Simulation summary

* an adlayer of CH2CHCHCH2 on Rh(100), 1.16 nm² cell: rev-vdW-DF2 ΔE_ads per adsorbate (mean, 0.9 nm^-2, negative = exothermic) -2.72 eV, ΔE_ads per adsorbate (mean, 1.7 nm^-2, negative = exothermic) -2.68 eV, ΔE_ads per adsorbate (mean, 2.6 nm^-2, negative = exothermic) -2.60 eV, ΔE_ads per adsorbate (mean, 3.4 nm^-2, negative = exothermic) -2.50 eV
* RuAl(110) slab with Al/Ru termination and a N(CH3)3 adsorbate layer, supercell area of 1.01 nm²: r2SCAN+rVV10//rev-vdW-DF2 (remark: not checked against measurements; the slab's lower magnetic state isn't used) ΔE_ads per adsorbate (mean, 1.0 nm^-2, negative = exothermic) -1.25 eV, ΔE_ads per adsorbate (mean, 2.0 nm^-2, negative = exothermic) -1.19 eV